Calculated properties

Crystal, Space group, Case, Functional, Remark, Result
GaN, #186, "(11-20) surface plane, wurtzite, 19.1 Å thick slab, relaxed (1×1) surface cell, cleaved between planes 1.59 Å apart, each face terminated by Ga and N, topmost N atom", r2SCAN meta-GGA, -, out-of-plane displacement Δz from the bulk site (positive outward) 0.01 angstrom; displacement parallel to the surface from the ideal bulk site 0.01 angstrom; Bader charge -1.53 e; shortest N-Ga interatomic distance 1.835 angstrom
Ni2Si, #62, "Ni randomly substituted for Si, 36% of Si sites, equivalent to 12.0 per 100 total lattice sites", DFT (PBEsol), "a cell changed shape, which a film might not allow", typical dNN(Si–Si) 2.83 angstrom; typical nearest-neighbor distance from Si to Ni 2.32 angstrom; typical dNN(Ni–Ni) 2.40 angstrom
fivefold-coordinated site on GaF3(01-12), -, "reaction Ga* + F* + HCOOH(g) → Ga(HCOO)* + HF(g) at a top Ga atom (originally bonded to 5 F), periodic surface cell, 2.01 nm² in area", r²SCAN+rVV10, not checked against measurements, ΔE_uptake of the ligand -1.15 eV
amorphous Si3N4 with 4.3 NH2 and 4.3 NH per nm², -, "reaction N-H* + Ru(EtCp)2 → N-Ru(EtCp)* + EtCpH (Ru(EtCp)2 = bis(ethylcyclopentadienyl)ruthenium) at a full inhibitor layer of HCOOH (bound by HCOOH + NH2* → CHO2* + NH3; 4.3 per nm²), 1.16 nm² cell, gas at 10 Pa", transition-state theory on HSE06-D3(BJ)//r²SCAN+rVV10, not checked against measurements; its edge-sharing tetrahedra may be unusually reactive; one patch of a glass that a learned potential made; the slab has a lower form; with estimated vibrations, "Arrhenius activation energy Ea with the adsorbed state as initial state, T = 250 °C 3.12 eV; log10 of the rate constant from the adsorbed state in s⁻¹ at 250 °C -17.1; log10(k_rev/s⁻¹) at 250 °C 3.8; Arrhenius activation energy for desorption of the gaseous product at 250 °C 1.12 eV; lg(k_des/s⁻¹) for gaseous product desorption, T = 250 °C 7.6; decadic logarithm of the reaction probability per incident molecule at 250 °C -25.1"
aqueous-phase HF2⁻ attack cleaving the Sn–N linkage of the Sn(OH)3-NHSn(OH)3 cluster representing an oxidized tin nitride surface, -, "explicit solvation by 3 further H2O, 1 mol dm⁻³ etchant, mechanism in which the metal first coordinates the new ligand", LC-ωPBE-D3(BJ)/SMD//B3LYP-D4, "this method missed its lab check; includes the metal's uptake of water; the metal may hold too few waters; forms with a further bridge, which can be much lower, were left out", "Gibbs energy change ΔG for forming the prereaction complex from the separated reactants at 25 °C -97.6 kJ mol⁻¹; ΔG_TS1 referenced to the separate reactants (Sn–F bond making and H transfer, T = 25 °C) -78.7 kJ mol⁻¹; G_rel of the 1st intermediate (intact bond, new metal-bound group other than H2O, T = 25 °C, referenced to separated reactants) -127.5 kJ mol⁻¹; G_rel of the second TS (H transfer and Sn–F bond formation, 25 °C, zero at the isolated reactants) -68.8 kJ mol⁻¹; ΔG(IM2) relative to isolated reactants (bond unbroken, new metal-bound group other than H₂O, T = 25 °C) -126.3 kJ mol⁻¹; free energy of the third transition state (Sn-N bond breaking) with respect to the isolated reactants at 25 °C -66.9 kJ mol⁻¹"
a free-standing (-101) film of 8 cation layers cut from monoclinic (P21/c) ZrO2, -, with 1 × (O replaced by 2 Cl) on each face per 35 Å² cell, PBEsol on r²SCAN+rVV10 geometries, not checked against measurements, "surface energy γ (mean of both faces, relative to the crystal and free HCl and H2O at 0 K) 0.5 J/m^2; total energy referenced to the monoclinic (P21/c) bulk crystal and isolated HCl and H2O at T = 0 K 124.4 meV per cation; substitution energy per O replaced with 2 Cl, relative to the clean slab, with HCl as reactant and H2O as by-product (negative if exothermic) -1.967 eV; absolute vacuum-level difference between the two surfaces 0.00 eV"
free pair of neutral scandium and tellurium atoms, -, lowest-energy electronic state found, scalar-relativistic r²SCAN, -, E(HOMO) at a distance of 1.2 Å -3.85 eV; E(HOMO) at a distance of 1.3 Å -3.17 eV; E(HOMO) at a distance of 1.4 Å -3.59 eV; E(HOMO) at a distance of 1.5 Å -3.19 eV; E(HOMO) at a distance of 1.6 Å -3.99 eV; E(HOMO) at a distance of 1.8 Å -4.01 eV
a-Al2O3 with W(110) top and bottom electrodes, -, "Al atom (bonded to 2 O at 1.80 to 1.85 Å, 3 W at 2.61 to 3.24 Å and 1 Al at 2.81 Å; 2.1 Å into the amorphous Al2O3 from the electrode's outer plane) in a stack", r²SCAN ΔSCF, "atoms' shifts narrowly missed their lab check; one small model of the interface; the stack has a lower, rebuilt form; the shift's zero is unsure by a few tenths of an eV; the frozen core made Al's shifts 12% off in test molecules", Al 2p core-level shift with respect to the mean binding energy in a-Al2O3 3–5.5 Å from the metal -2.30 eV
α-Ge, -, "As in an interstitial position (As_i), charge -1, defect conc. 1E20 cm-3, w/o free-carrier scattering", r²SCAN + T-matrix and Boltzmann transport, "this method missed its lab check on dopants that give free carriers; rough, as an atom is too loosely held to be harmonic", "average phonon-defect relaxation rate 1/τ at 0.5 THz, force-constant change only 0.11 ns⁻¹; average phonon-defect relaxation rate 1/τ at 1 THz, force-constant change only 4.4 ns⁻¹; average phonon-defect relaxation rate 1/τ at 1.5 THz, force-constant change only 23 ns⁻¹; average phonon-defect relaxation rate 1/τ at 2 THz, force-constant change only 94 ns⁻¹; average phonon-defect relaxation rate 1/τ at 3 THz, force-constant change only 87 ns⁻¹; average phonon-defect relaxation rate 1/τ at 4 THz, force-constant change only 45 ns⁻¹"
lanthanum-doped wurtzite AlN (16.7% of cation sites), -, "single-domain (0001) epitaxial film, -2% biaxial strain, alloy modeled by one Al40La8N48 SQS", r2SCAN meta-GGA, the same calculation in r2SCAN+rVV10 missed its lab check, "effective thin-film piezoelectric coefficient d33,f (substrate-clamped, along the surface normal) 2.45 pm/V"
4H-SiC, P63mc, "O on C's site next to interstitial H, 4H polytype, charge +1, C1 symmetry, atom: the defect's H, with 2 Si as neighbours", r2SCAN meta-GGA, the structure may be metastable in r2SCAN, largest wavenumber from the one-atom partial Hessian (rest of the lattice frozen) 2183 cm^-1; second-highest vibrational wavenumber from the single-atom partial Hessian (all other atoms frozen) 1019 cm^-1; lowest vibrational wavenumber from the single-atom partial Hessian (all other atoms frozen) 907 cm^-1
Σ57 (445)[1-10] symmetric tilt grain boundary in fcc Cu, -, -, RPBE, the same calculation in r2SCAN missed its lab check; a lower structure may exist; may depend on the cell's size, σGB (grain boundary energy) 0.475 J/m^2
wurtzite AlN, P63mc, "interstitial H next to interstitial H, charge -1, spin 1/2, about C3v symmetry, nucleus: N with 4 Al at 1.84 to 1.92 Å, 2.14 Å from the atom with the most spin, mean of 3 alike", r²SCAN on HSE06 geometries, this charge is never the stable one; in a test radical the isotropic part was over 25% off the all-electron value, isotropic hyperfine parameter A_iso of ¹⁴N 21.8 MHz; axial part b of the ¹⁴N hyperfine interaction (A∥ = a_iso + 2b) 4.95 MHz
the gas-phase oxidative addition Co(CO)3 + SiH4 → CoH(SiH3)(CO)3, -, -, r²SCAN-D4//ωB97X-D3(BJ), the same calculation in ωB97M-V missed its lab check on transition metals' reaction enthalpies; the bond is only partly broken in the product, ΔHr(T = 298 K) -69.2 kJ mol⁻¹
abstraction RhCl(PF3)2(g) + H(g) → Rh(PF3)2(g) + HCl(g), -, -, ωB97M-V//ωB97X-D3(BJ), this method missed its lab check on transition metals' reaction enthalpies, ΔHr(T = 298 K) -78.5 kJ mol⁻¹; Gibbs free energy of reaction at 100 °C and 1 bar -96.9 kJ mol⁻¹; Gibbs free energy of reaction at 200 °C and 1 bar -102.0 kJ mol⁻¹; Gibbs free energy of reaction at 300 °C and 1 bar -106.9 kJ mol⁻¹; Gibbs free energy of reaction at 400 °C and 1 bar -111.6 kJ mol⁻¹
"*H2O → *OH + *H on t-MoSi2(112) (tetragonal phase, Si-terminated)", -, -, rev-vdW-DF2, not checked against measurements, "reaction energy E_rxn, non-interacting separate adsorbates -1.42 eV"
clean W(110) surface, -, "reaction MoF6 → MoF5* + F* at a full inhibitor layer of aniline (bound by aniline → C6H6N* + ½ H2; 2.0 per nm²), 1.48 nm² of surface per supercell", r²SCAN+rVV10, an unconfirmed saddle, Bader charge on the reacting W atom in the transition state 0.27 e; Bader charge on the reacting Mo atom in the transition state 1.98 e; Bader charge on the reacting F atom in the transition state -0.75 e
WO2I adsorbed on Si-terminated tetragonal WSi2(112), -, -, rev-vdW-DF2, -, ZPE change on adsorption 0.04 eV; net adsorbate charge (Bader partitioning of the electron density) -1.67 e; ΔΦ (after minus before adsorption) at one adsorbate per 1.24 nm² 0.42 eV; highest adsorbate normal-mode frequency (harmonic approximation) 580 cm^-1
"amorphous WO3, OH coverage 4.1 nm⁻² (native WOx model)", -, "reaction MoOF4 → MoOF3* + F*, 1.46 nm² of surface per supercell", r²SCAN+rVV10, this method missed its lab check on barriers; one patch of a glass that a learned potential made; other bonds change too, Ea from the adsorbed state 0.43 eV; apparent activation energy relative to the separated reactants -0.62 eV
"SiH2(SiH3)-H + CH3COOOH reaction (Si-H oxidation in water, cluster model of Si)", -, "1 M etchant plus 3 more explicit water molecules, one-step oxidation channel, not the lowest channel identified", r²SCAN-D4/SMD//B3LYP-D4, this method missed its lab check, maximum Gibbs energy rise from the reactants or any minimum to a later transition state at 25 °C 83.3 kJ mol⁻¹
clean (-111) surface of monoclinic HfO2, -, "one impact of a neutral 50 eV Ar atom, incident along the normal, aimed at a point 0.1 Å from the highest atom, which is O, on a line that passes 0.10 Å from O at the top and 1.82 Å from Hf 0.9 Å below the top, slab at 0 K, depths below the host's highest atom, negative above it", r²SCAN molecular dynamics, "one trajectory, not a mean", kinetic energy of the target slab 230.4 fs into the simulation 21.39 eV; kinetic energy of the target slab 272.3 fs into the simulation 16.87 eV
diamond cubic Si, #227, "Nb on a lattice site (Nb_Si), most stable geometry for each charge state", r2SCAN meta-GGA, -, "min eig(Pij), elastic dipole tensor, q = +1, EF − E_VBM = 0 (positive for expansion) -10.3 eV; second-largest principal value of the elastic dipole tensor Pij at q = +1 with the Fermi level at the valence band edge (positive sign for expansion) 5.9 eV; maximum eigenvalue of the elastic dipole tensor Pij for q = +1 and EF = E_VBM (positive = expansive) 5.9 eV"
"layered hexagonal Al0.67Sc0.33N doped with 25 cat% Ga, held flat", -, "fully relaxed, single Al20Sc16Ga12N48 SQS", HSE06 on r²SCAN+rVV10 geometries, this method missed its lab check, theoretical band-gap energy (counting any defect levels) 2.9 eV
tetragonal P42/nmc HfO2 with Te substituting 3.12% of the cations, -, "fully relaxed, single Hf31TeO64 SQS", r2SCAN meta-GGA, not checked against measurements; the tetragonal cell has distorted in this method, theoretical band-gap energy (counting any defect levels) 4.0 eV